formula & method & remark & result \\
\hline
hcp Hf (22-41)[1-100] symmetric tilt boundary & r²SCAN & this method missed its lab check; may depend on the cell's size & specific grain boundary energy 0.753 J/m^2; excess volume per unit area 0.10 Å \\
the Σ9 (111)/(-1-15)[1-10] asymmetric tilt grain boundary in bcc Mo & PBEsol & the same calculation in r2SCAN missed its lab check & interfacial energy of the grain boundary 2.226 J/m^2 \\